Within DFT-r2SCAN, Mo-doped Σ5 (001) twist grain boundary in fcc Rh (one segregated atom for every 0.72 nm² of boundary) (remark: not checked against measurements) is found to have a free-surface segregation energy from a substitutional site in bulk Rh (negative if bound) (solute at its most stable site on either fracture surface) of -0.37 eV.